Calculated properties

formula, symmetry, functional, V/N [Å^3/atom]
CdHg3Se4, "Cm, monoclinic", DFT (PBEsol), 29